Computed values

Crystal	Symmetry	System	Method	Remark	Result
Al1 Ni1	Pm-3m	Pt_Ni	PBEsol	not checked against measurements	formation energy relative to that of Pt's most stable site (extreme Ni-rich limit, where a native defect costs no energy) 0.02 eV; formation energy relative to that of Pt's most stable site (extreme Al-rich limit, where a native defect costs no energy) 0.00 eV; formation energy relative to that of Pt's most stable site (chemical potentials midway between their two extremes) 0.00 eV
Si1 Ti1	Pnma	Pt_Ti	RPBE	not checked against measurements	formation energy relative to that of Pt's most stable site (extreme Ti-rich limit, where a native defect costs no energy) 4.06 eV; formation energy relative to that of Pt's most stable site (extreme Si-rich limit, where a native defect costs no energy) 0.00 eV; formation energy relative to that of Pt's most stable site (chemical potentials midway between their two extremes) 0.86 eV
Rh1 Si1	Pnma	Pt_Si	PBEsol	not checked against measurements	formation energy relative to that of Pt's most stable site (extreme Rh-rich limit, where a native defect costs no energy) 0.00 eV; formation energy relative to that of Pt's most stable site (extreme Si-rich limit, where a native defect costs no energy) 5.56 eV; formation energy relative to that of Pt's most stable site (chemical potentials midway between their two extremes) 2.54 eV
NiSi2	Fm-3m	Pt on Si's site	r²SCAN	not checked against measurements; the real crystal may never be dilute in its defects	formation energy relative to that of Pt's most stable site (extreme Ni-rich limit, where a native defect costs no energy) 0.00 eV; formation energy relative to that of Pt's most stable site (extreme Si-rich limit, where a native defect costs no energy) 1.85 eV; formation energy relative to that of Pt's most stable site (chemical potentials midway between their two extremes) 0.73 eV
Si2 Zr1	Cmcm	off-center Pt on Zr's site	r²SCAN	not checked against measurements	formation energy relative to that of Pt's most stable site (extreme Zr-rich limit, where a native defect costs no energy) 3.91 eV; formation energy relative to that of Pt's most stable site (extreme Si-rich limit, where a native defect costs no energy) 0.00 eV; formation energy relative to that of Pt's most stable site (chemical potentials midway between their two extremes) 1.56 eV
Mo3 Si1	Pm-3n	Pt_Mo	r²SCAN	not checked against measurements	formation energy relative to that of Pt's most stable site (extreme Mo-rich limit, where a native defect costs no energy) 2.92 eV; formation energy relative to that of Pt's most stable site (extreme Si-rich limit, where a native defect costs no energy) 0.00 eV; formation energy relative to that of Pt's most stable site (chemical potentials midway between their two extremes) 0.97 eV
TiSi2	Cmcm	Pt on Si's site, the 4c Si site whose nearest neighbor is Si at 2.51 Å	PBEsol	not checked against measurements	formation energy relative to that of Pt's most stable site (extreme Ti-rich limit, where a native defect costs no energy) 0.00 eV; formation energy relative to that of Pt's most stable site (extreme Si-rich limit, where a native defect costs no energy) 0.00 eV; formation energy relative to that of Pt's most stable site (chemical potentials midway between their two extremes) 0.00 eV
Al1 Ru1	Pm-3m	Pt_Al	r²SCAN	not checked against measurements	formation energy relative to that of Pt's most stable site (extreme Ru-rich limit, where a native defect costs no energy) 1.44 eV; formation energy relative to that of Pt's most stable site (extreme Al-rich limit, where a native defect costs no energy) 3.34 eV; formation energy relative to that of Pt's most stable site (chemical potentials midway between their two extremes) 2.39 eV
Co1 Si1	P213	Pt_Si	PBEsol	not checked against measurements; it's magnetic in only some functionals	formation energy relative to that of Pt's most stable site (extreme Co-rich limit, where a native defect costs no energy) 0.00 eV; formation energy relative to that of Pt's most stable site (extreme Si-rich limit, where a native defect costs no energy) 3.60 eV; formation energy relative to that of Pt's most stable site (chemical potentials midway between their two extremes) 1.56 eV
CoSi2	Fm-3m	Pt on Co's site	RPBE	not checked against measurements	formation energy relative to that of Pt's most stable site (extreme Co-rich limit, where a native defect costs no energy) 0.00 eV; formation energy relative to that of Pt's most stable site (extreme Si-rich limit, where a native defect costs no energy) 0.00 eV; formation energy relative to that of Pt's most stable site (chemical potentials midway between their two extremes) 0.00 eV
Ru1 Si1	Pm-3m	Pt_Si	RPBE	not checked against measurements	formation energy relative to that of Pt's most stable site (extreme Ru-rich limit, where a native defect costs no energy) 1.18 eV; formation energy relative to that of Pt's most stable site (extreme Si-rich limit, where a native defect costs no energy) 3.66 eV; formation energy relative to that of Pt's most stable site (chemical potentials midway between their two extremes) 2.42 eV
Nb1 Si2	P6222	Pt_Nb	RPBE	not checked against measurements	formation energy relative to that of Pt's most stable site (extreme Nb-rich limit, where a native defect costs no energy) 2.87 eV; formation energy relative to that of Pt's most stable site (extreme Si-rich limit, where a native defect costs no energy) 0.00 eV; formation energy relative to that of Pt's most stable site (chemical potentials midway between their two extremes) 0.00 eV